With PBE, we obtain for orthorhombic Al1 K2 Li1 Sb2 (Ibam, orthorhombic) a mass per unit volume of 3.21 g/cm³, an energy relative to the most stable decomposition products of -68 meV/atom and a cohesive energy of 2.56 eV atom⁻¹.
With r2SCAN, we obtain for tetragonal Ge2 Lu1 Mn4 (P4_2/mnm, tetragonal) a mass per unit volume of 7.77 g/cm³, an energy relative to the most stable decomposition products of -36 meV/atom, a cohesive energy of 3.98 eV atom⁻¹ and a density of states at the Fermi level of 0.49 per eV per atom.
Calculations on orthorhombic As1 Na2 Rh1 (Cmcm, orthorhombic) (without spin polarization) with r2SCAN yield a mass per unit volume of 4.38 g/cm³, a cohesive energy of 2.92 eV atom⁻¹ and a density of states at the Fermi level of 0.94 per eV per atom.
With vdW-DF-cx, we obtain for SrCaSeS (P4mm) a mass per unit volume of 3.77 g/cm³.
Calculations on orthorhombic H7 Mg2 Mn1 (Cmcm, orthorhombic) with r2SCAN yield a mass per unit volume of 2.55 g/cm³, an energy relative to the most stable decomposition products of -3 meV/atom and a cohesive energy of 2.51 eV atom⁻¹.
With r²SCAN+U, we obtain for YBO3 (Pnma) a mass per unit volume of 4.09 g/cm³.
In the lab, Os1 Sb2 (loellingite, Pnnm) shows a density of 11.45 g/cm³. With PBE, we obtain for cubic Os1 Sb2 (Pa-3, cubic) a mass per unit volume of 10.46 g/cm³, a cohesive energy of 4.30 eV atom⁻¹ and a density of states at the Fermi level of 1.10 per eV per atom.
With PBE, we obtain for tetragonal N2 V2 Zr1 (P-42_1m, tetragonal) a mass per unit volume of 6.48 g/cm³, an energy relative to the most stable decomposition products of 96 meV/atom, a cohesive energy of 6.69 eV atom⁻¹ and a density of states at the Fermi level of 0.61 per eV per atom.
Calculations on K2LiRhF6 (Fm-3m) with r2SCAN yield a mass per unit volume of 3.89 g/cm³, an energy relative to the most stable decomposition products of -39 meV/atom and a cohesive energy of 4.08 eV atom⁻¹.
Calculations on monoclinic Cr2 F5 (C2/m, monoclinic) with r²SCAN+U yield a mass per unit volume of 3.31 g/cm³.
Calculations on RbNaBe2F6 (Immm) with r2SCAN yield a mass per unit volume of 2.77 g/cm³ and a cohesive energy of 4.80 eV atom⁻¹.
With r2SCAN, we obtain for orthorhombic Ge1 Pt1 Zr1 (Pnma, orthorhombic) a mass per unit volume of 11.60 g/cm³, an energy relative to the most stable decomposition products of 58 meV/atom, a cohesive energy of 6.15 eV atom⁻¹ and a density of states at the Fermi level of 0.07 per eV per atom.
Calculations on trigonal Bi1 Ca1 Na1 O3 (P3_1, trigonal) with r²SCAN+rVV10 yield a mass per unit volume of 6.17 g/cm³, an energy relative to the most stable decomposition products of 29 meV/atom and a cohesive energy of 4.49 eV atom⁻¹.
Experiment gives AgAuTe4 (P2/c) a density of 8.2 g/cm³ (sylvanite). Calculations on sylvanite AgAuTe4 with r2SCAN yield a mass per unit volume of 7.66 g/cm³, an energy relative to the most stable decomposition products of -26 meV/atom and a cohesive energy of 2.65 eV atom⁻¹.
With r2SCAN, we obtain for monoclinic Ca1 Mn2 O6 Pr1 (P2_1/m, monoclinic) a mass per unit volume of 5.79 g/cm³, an energy relative to the most stable decomposition products of -9 meV/atom and a density of states at the Fermi level of 0.14 per eV per atom.
Calculations on cubic B6 Co21 Sn2 (Fm-3m, cubic) with r2SCAN yield a mass per unit volume of 8.80 g/cm³, an energy relative to the most stable decomposition products of 39 meV/atom, a cohesive energy of 5.01 eV atom⁻¹ and a density of states at the Fermi level of 0.93 per eV per atom.
With r2SCAN, we obtain for orthorhombic As2 K3 Ti1 (Ibam, orthorhombic) a mass per unit volume of 2.74 g/cm³ and a cohesive energy of 2.88 eV atom⁻¹.
With PBE, we obtain for rhombohedral Rh15 Sm2 (R-3m, rhombohedral) a mass per unit volume of 11.22 g/cm³, an energy relative to the most stable decomposition products of 50 meV/atom and a density of states at the Fermi level of 0.99 per eV per atom.
Calculations on monoclinic Ag1 As1 Se2 (P2_1/c, monoclinic) with r2SCAN yield a mass per unit volume of 5.69 g/cm³ and a cohesive energy of 2.83 eV atom⁻¹.
In the lab, EuOF (phase not stated) shows a density of 7.37 g/cm³. Calculations on EuOF (P4/nmm) with r2SCAN yield a mass per unit volume of 7.28 g/cm³, an energy relative to the most stable decomposition products of -51 meV/atom and a cohesive energy of 5.59 eV atom⁻¹.
With PBE, we obtain for L21 Ni2CuSn a mass per unit volume of 9.26 g/cm³, an energy relative to the most stable decomposition products of 39 meV/atom, a cohesive energy of 4.18 eV atom⁻¹ and a density of states at the Fermi level of 0.56 per eV per atom.
Calculations on tetragonal O5 Te1 Tl4 (I4/m, tetragonal) with r²SCAN+rVV10 yield a mass per unit volume of 9.51 g/cm³, an energy relative to the most stable decomposition products of -4 meV/atom and a cohesive energy of 3.60 eV atom⁻¹.
With HSE06, we obtain for rhombohedral N2 U1 Zr1 (R-3m, rhombohedral) a mass per unit volume of 11.27 g/cm³.
Calculations on orthorhombic As1 C1 Ta2 V1 (Cmcm, orthorhombic) with r2SCAN yield a mass per unit volume of 11.99 g/cm³, an energy relative to the most stable decomposition products of 74 meV/atom, a cohesive energy of 6.82 eV atom⁻¹ and a density of states at the Fermi level of 0.53 per eV per atom.